Simulation summary

With PET-OMAD-S (machine-learned potential), we obtain for orthorhombic K2PdPt2Te4 in Fmmm, orthorhombic (remark: doubtful: the cell and its end members may not have kept one structure) an E_mix (ref. K2Pt3Te4 and K2Pd3Te4, both Fmmm) of 3.406 meV per atom. Calculations on K2Pd2PtTe4 in C2/m with GGA-PBEsol (remark: doubtful: the cell and its end members may not have kept one structure) yield an E_mix (ref. K2Pt3Te4 and K2Pd3Te4, both Fmmm) of -0.902 meV per atom.